First-principles data

Ag₄Ga₄TeSSe₆ (space group P1) by PET-OMat-S (machine-learned potential) → frequency of the highest optical mode at Γ in the computed cell 343.3 cm^-1